Calculated properties

- cyclo[C(CH3)CH(O)CHCCH] adsorbed on Ir(100): rev-vdW-DF2 minimum bond length from adsorbed-species carbon to surface iridium 2.07 angstrom, minimum bond length from adsorbed-species oxygen to surface iridium 2.13 angstrom, longest intra-adsorbate C-C bond length 1.55 angstrom, r(C–O) within the adsorbate 1.48 angstrom
- gaseous SiMe2(OtBu), name: (tert-butoxo)dimethylsilicon: binary-encounter-Bethe (BEB) theory on G0W0 levels//ωB97X-D3(BJ) (remark: not checked against measurements) peak position of the electron-impact ionization cross section 72 eV
- p(2×1)-O/Mo(110) (0.5 ML, threefold hollow), Cl atom (bonded to W, and to 2 Mo of the surface) of intact adsorbed WCl5, θ = 0.89 nm⁻²: r2SCAN on r2SCAN+rVV10 geometries (remark: partly dissociated, with a bond stretched by over 18%; at best metastable, as a reacted form is lower; may include a change of magnetic state) Bader charge of Cl with the core hole (hole charge included) -0.04 e, number of electrons gained by the adsorbate on core-hole formation from Bader analysis, which overestimates the charge transfer 0.58
- reaction Ni(acac)2* + H* → Ni(acac)* + Hacac* on Al/Ni-terminated NiAl(110) precovered with 11.0 H per nm², 1.64 nm² cell, Hacac: acetylacetone (enol), acac: acetylacetonate: optB88-vdW//rev-vdW-DF2 (remark: the same calculation in rev-vdW-DF2 missed its lab check on clean surfaces' barriers; a lower path, on which other bonds change too, may exist; only an estimate, as no saddle converged) reaction barrier referenced to the separately adsorbed reactants 1.02 eV
- single N atom on free-standing 1H-MoS2 (monolayer), O_S substitutional defect on the upper face: transition-state theory on r2SCAN+rVV10 (remark: not checked against measurements; the atom probably desorbs more easily than it passes; rough, by a factor of ten or more; no tunnelling) lg k (s⁻¹) for through-sheet crossing from the site reached on landing from above, 25 °C -14.7, log10 of the prefactor for crossing the barrier through the sheet in s⁻¹ (from where it lands from above, 25 °C) 12.0, lg k (s⁻¹) for through-sheet crossing from the site reached on landing from above, 400 °C 0.3, log10 of the prefactor for crossing the barrier through the sheet in s⁻¹ (from where it lands from above, 400 °C) 12.1
- elementary step *WCl5 + *Si(CH3)3 → *WCl4 + *SiCl(CH3)3 on the W(110) surface: r2SCAN+rVV10//rev-vdW-DF2 (remark: this method puts whole depositions too far uphill) surface reaction energy ΔE, each adsorbate in its own cell 0.85 eV
- InGaZnO4 in P2/m, Hf on In's site next to a vacancy of Ga, with its cations ordered, on the In site with 6 O neighbours at a mean 2.19 Å, net spin 1 μB at charge +1 and 2 μB at charge 0, in a metastable form at charge +1: DFT-r2SCAN (remark: may be a broken-symmetry spin state; one charge is never the lowest (negative U); one charge would lose its carrier to a band; from an extrapolated curve; such values missed their lab check) Franck–Condon energy EFC in final charge state +1, from the ground-state geometry of initial charge state 0 0.31 eV, dimensionless Huang–Rhys coupling constant S for the defect relaxing in charge state +1 from its charge 0 geometry 6.3
- amorphous indium zinc oxide with an atomic In:Zn ratio of 1:1, In atom (bonded to 5 O; to 6 O without the defect; 2.32 Å from the defect) at an O vacancy (charge +2; the missing O was bonded to 2 In and 2 Zn; nearest metals Zn at 2.1 Å, Zn at 2.2 Å, In at 2.3 Å, In at 2.8 Å and In at 3.3 Å): DFT-r2SCAN (remark: not checked against measurements; a learned potential made the glass; without the cell's charged background, about 0.2 eV higher per unit of positive charge; with the core hole its sign may differ) initial-state indium 1s core-electron binding energy minus its mean value in the film without defects 0.40 eV, change in the atom's initial-state In 1s binding energy on introducing the defect 0.31 eV
- cuprite dicopper oxide, vacancy on the copper sublattice, M_tot = 1 μ_B at q = 0, M_tot = 0 μ_B at q = -1, metastable state at q = 0: DFT-HSE06 (remark: such values missed their lab check) full width at half maximum of the emission band at 0 K for electron capture at charge 0 0.13 eV, luminescence band width at 0 K for capture of a hole by the defect with charge -1 0.13 eV
- sapphire (aluminium oxide), lead incorporated on the aluminum sublattice, spin magnetic moments of 1 and 0 μB in charge states 0 and -1, respectively: r2SCAN + one-dimensional multiphonon theory with HSE06 coupling (remark: such values missed their lab check badly, and real capture can be far faster) direct MPE electron capture cross section at 300 K (initial charge 0) 2.6e-22 cm²
- reaction Ru(acac)3(g) + 7 AlH3(N(CH3)3)(g) → RuAl6(s) + AlH2(acac)(g) + 7 N(CH3)3(g) + 2 CH3CHCH2(g) + 4 CO(g) + 21/2 H2(g), acac: acetylacetonate: optB88-vdW//rev-vdW-DF2 (remark: this method missed its lab check, putting depositions too far uphill) electronic reaction energy ΔEr 2.85 eV, ΔrG at 200 °C, pi = 1 bar for every gas -8.90 eV, ΔrG at 300 °C, pi = 1 bar for every gas -11.11 eV, ΔrG at 400 °C, pi = 1 bar for every gas -13.34 eV
- zinc blende Zn0.67Mg0.33O with S on 2.08% of the anion sites, stress-free, one quasi-random Zn32Mg16O47S cell: DFT-PBEsol (remark: not checked against measurements) total energy difference with respect to the wurtzite phase 23.2 meV per formula unit